Calculated properties

LiNbO2 (space group P6_3/mmc), As at the Li position, on 1 of 8 sublattice sites by GGA-PBEsol -> theoretical width of the largest electronic gap close to EF 0.517 eV, theoretical occupied-unoccupied gap 0.517 eV
TiNbCN (space group P-6m2), neutral N-on-C antisite (next to 4 Nb and 1 Ti), vs. pure elements, 36 atoms/cell by HSE (remark: doubtful: it includes the strain energy of another functional's geometry) -> E_form -1.20 eV
TaNb2Fe8Al (space group P3m1) by r²SCAN -> N(E) within ~0.4 eV of EF 0.763 states/eV per atom, spin polarization around the Fermi energy 19.76 %, highest spin magnetic moment among all atomic sites 2.498 μ_B
Y3O (space group R-3c), F at the O position, on 1 of 8 sublattice sites by BEEF-vdW -> ΔE_sub 0.80 eV